{"formula": "UCoGa5", "sg": "P4/mmm, no. 123", "xc": "r2SCAN+rVV10", "density of electronic states g(E) within roughly 0.2 eV on either side of the Fermi level [states/eV per atom]": 0.455}